First-principles data

Within MACE-MPA-0 (machine-learned potential), MnV₂Zr (P4/mmm) is found to have a volume of 15 Å³ per atom.